Calculated properties

HSE06 gives Ag2MgSiS4 (No. 121) a magnetic moment of 0.00 μB per atom.

r2SCAN predicts that Sc4Mg3Zn (P4/mmm) (remark: the magnetic order is undecided) has a magnetic moment of 0.00 μB per atom.

r2SCAN predicts that Y3GaC (No. 221) has a magnetic moment of 0.00 μB per atom.

r2SCAN predicts that La3CuGeS7 (No. 173) has a magnetic moment of 0.00 μB per atom.

r2SCAN+rVV10 predicts that Ca2Ag2Hg (No. 12) has a magnetic moment of 0.00 μB per atom.

HSEsol gives Al32Si16Te15Se (P-4) a magnetic moment of 0.00 μB per atom.

r2SCAN predicts that BaCe2O4 (No. 62) (remark: the magnetic order is undecided) has a magnetic moment of 0.29 μB per atom.

r2SCAN+rVV10 predicts that NaNi2In9 (No. 191) has a magnetic moment of 0.00 μB per atom.

r2SCAN gives HfVIr (No. 74) a magnetic moment of 0.00 μB per atom.

r2SCAN0 gives Ga2Si2O7 (P21/c) a magnetic moment of 0.00 μB per atom.

r2SCAN predicts that Sr7GaRu8F48 (P1) (remark: the magnetic order is undecided) has a magnetic moment of 0.23 μB per atom.

r2SCAN+rVV10 gives GeSi3Te4 (Pm-3m) a magnetic moment of 0.00 μB per atom.

r2SCAN predicts that La2Re2Si2C (No. 12) has a magnetic moment of 0.00 μB per atom.

r2SCAN predicts that La2PdCu5 (No. 11) has a magnetic moment of 0.00 μB per atom.

r2SCAN+rVV10 predicts that SrPdGe3 (I4mm) has a magnetic moment of 0.00 μB per atom.

r2SCAN predicts that AgZn4 (Immm) has a magnetic moment of 0.00 μB per atom.

r2SCAN gives Hf4AlC2N (P63/mmc) a magnetic moment of 0.00 μB per atom.

r2SCAN+rVV10 predicts that InSe3 (No. 1) has a magnetic moment of 0.00 μB per atom.

PBEsol gives La5Ir19P12 (P-62m) a magnetic moment of 0.00 μB per atom.

r2SCAN gives Sc3Zr2 (No. 12) (remark: the magnetic order is undecided) a magnetic moment of 0.27 μB per atom.

LDA gives TiGa2 (No. 141) a magnetic moment of 0.00 μB per atom.

r2SCAN gives Bi2CdO4 (I41/amd) a magnetic moment of 0.00 μB per atom.

r2SCAN gives Tb18YOs35Si36 (No. 5) (remark: 4f moments left out) a magnetic moment of 0.00 μB per atom.

PBE0 predicts that X2-scandium monosilicate (No. 15) has a magnetic moment of 0.00 μB per atom.

r2SCAN predicts that Ga3O3N (No. 166) has a magnetic moment of 0.00 μB per atom.

r2SCAN predicts that A15 Cr3Ir has a magnetic moment of 0.00 μB per atom.

r2SCAN+rVV10 gives vacancy-ordered double perovskite rubidium hexabromostannate(IV) a magnetic moment of 0.00 μB per atom.

r2SCANh predicts that Zn12ThSi5O24 (P1) has a magnetic moment of 0.00 μB per atom.

r2SCAN+U predicts that HfV3O9 (No. 14) (remark: the magnetic order is undecided) has a magnetic moment of 0.08 μB per atom.

r2SCAN gives MnAs4 (No. 12) a magnetic moment of 0.00 μB per atom.

r2SCAN gives NaSn2 (No. 12) a magnetic moment of 0.00 μB per atom.

r2SCAN gives Bi2In4O9 (Pbam) a magnetic moment of 0.00 μB per atom.